## chalcopyrite AgInS2 in I-42d
PBE0 results
formation energy: -0.58 eV per atom

## AgCdGaTe3 (silver cadmium gallium telluride) in #8
HSE06+D3 results
formation energy: -0.34 eV per atom

## Al2IrO6 (aluminum iridium oxide) in #136
r²SCAN results
formation energy: -2.13 eV per atom

## Ni2Ga2Ge (nickel gallium germanide) in #156
r²SCAN results
formation energy: -0.32 eV per atom

## GeTaSe2 in #187
r²SCAN+rVV10 results
formation energy: -0.49 eV per atom

## ScSbSi2S6 in #146
r²SCAN+rVV10 results
formation energy: -0.93 eV per atom

## BaAl2O4 in P-31m
r²SCANh results
formation energy: -3.34 eV per atom
experimental value: BaAl2O4 (P63): formation enthalpy -2327.6 kJ/mol (298 K)

## Hf3GaB3Sb2 in #150
GGA-PBEsol results
formation energy: -0.64 eV per atom

## NaCuNb2S4 in P3m1
r²SCAN results
formation energy: -1.15 eV per atom

## TeO2 (tellurium(IV) oxide) in #15
r²SCAN+rVV10 results
formation energy: -1.11 eV per atom
experimental value: TeO2 (P41212): formation enthalpy -77.69 kcal/mol (298 K)

## CuAl3PN5 in #4
r²SCAN results
formation energy: -1.11 eV per atom

## TiNiGe (titanium nickel germanide) in #62
r²SCAN results
formation energy: -0.70 eV per atom

## Ba2Sr3Sc4Rh2Si2O10 in #139
GGA-PBEsol results
formation energy: -2.77 eV per atom

## FeTi16V7O40 (iron titanium vanadium oxide) in #2
r²SCAN+U results
formation energy: -3.02 eV per atom

## Li14MnN5 (lithium manganese nitride) in #63
r²SCAN results
formation energy: -0.45 eV per atom

## HfRe2N6 (hafnium rhenium nitride) in #12
r²SCAN+rVV10 results
formation energy: -0.37 eV per atom

## Zn3B4O9 in #35
HSE results
formation energy: -2.10 eV per atom

## B9C2N9 in Cm
r²SCAN results
formation energy: -1.21 eV per atom

## Na6BiTaO8 (sodium bismuth tantalum oxide) in #3
HSE results
formation energy: -1.84 eV per atom

## Ta8InTe (tantalum indium telluride) in #129
r²SCAN+rVV10 results
formation energy: -0.05 eV per atom

## Th-Ru compound ThRu in #221
r²SCAN results
formation energy: -0.33 eV per atom
experimental value: ThRu (orthorhombic, Cmcm): formation enthalpy -121.8 kJ/mol (298 K)

## HfNb2AlC2 (hafnium niobium aluminum carbide) in #194
r²SCAN results
formation energy: -0.76 eV per atom

## Ta3VSb12O32 in #1
r²SCAN results
formation energy: -1.90 eV per atom

## AlVO4 in R-3
r²SCAN+rVV10 results
formation energy: -2.78 eV per atom

## Cu2HfI6 (copper hafnium iodide) in #1
r²SCAN+D4 results
formation energy: -0.67 eV per atom

## AgTaO3 in R-3
r²SCAN results
formation energy: -2.21 eV per atom

## TlSnNb2S4 in P-3m1
r²SCAN+rVV10 results
formation energy: -1.00 eV per atom

## PdSe2 (palladium diselenide) in #205
r²SCAN results
formation energy: -0.28 eV per atom

## Zr3Si2 (zirconium silicide) in #127
r²SCAN results
formation energy: -0.93 eV per atom
experimental value: formation enthalpy -385 kJ/mol, or -0.798 eV/atom (298 K)

## Sr15LaCr15PaO64 in #81
r²SCAN results
formation energy: -2.60 eV per atom

## CuGa3Te5 (copper gallium telluride) in #198
r²SCAN+rVV10 results
formation energy: -0.31 eV per atom

## BaIn2O4 (barium indium oxide) in #14
HSE results
formation energy: -1.93 eV per atom